First-principles data

Formula; Method; Remark; Log10 of the forward rate constant in s⁻¹ (200 °C); Log10 of the forward rate constant in s⁻¹ (300 °C); Log10 of the forward rate constant in s⁻¹ (400 °C); Log10 of the backward rate constant in s⁻¹ (300 °C, per site at unit coverages)
dissociation step *Ir(CO)3 → *Ir(CO)2 + *CO on the (100) facet of Ir; harmonic transition-state theory on r²SCAN+rVV10//rev-vdW-DF2; the same calculation in rev-vdW-DF2 missed its lab check on barriers; 11.9; 12.2; 12.4; 8.7